Simulation summary

With r2SCAN+rVV10, we obtain for a cluster of 6 Co atoms on the bare (010) surface of α-MoO₃ (most stable structure located, not reacted with the substrate) (remark: this method missed its lab check; an atom lies within the surface; may include a change of the surface itself; includes the cost of raising sunken adatoms to the surface; the flat form isn't level) an energy required to detach a single atom from the cluster onto the bare surface as an isolated adatom of -1.16 eV.

With r2SCAN+rVV10, we obtain for Pd_4 on Si(111):CH₃, one CH₃ per outermost Si atom (most stable structure located, not reacted with the substrate) (remark: this method missed its lab check; may include a change of the surface itself; an atom lies within the surface; the lowest form lies wholly beneath the top layer; includes a change of depth between the clusters; rests on an intact structure that is metastable against reacting with the surface; the flat form isn't level) an energy required to detach a single atom from the cluster onto the bare surface as an isolated adatom of 5.95 eV.

Calculations on Ni_6 on β-Si₃N₄(10-10) (4.5 NH₂ nm⁻² and 4.5 NH nm⁻²) (most stable structure located, not reacted with the substrate) with PBEsol (remark: the same calculation in r2SCAN+rVV10 missed its lab check; may include a change of the surface itself; an atom lies within the surface; rests on an intact structure that is metastable against reacting with the surface; the program warned about an electronic state) yield an energy required to detach a single atom from the cluster onto the bare surface as an isolated adatom of 0.94 eV.

With PBEsol, we obtain for a 5-atom Re cluster on monolayer MoS2 (lowest form found, unreacted with the surface) (remark: the same calculation in r2SCAN+rVV10 missed its lab check; the intact adatom is only metastable; rests on an intact structure that is metastable against reacting with the surface; the program warned about an electronic state) an energy required to detach a single atom from the cluster onto the bare surface as an isolated adatom of 3.60 eV.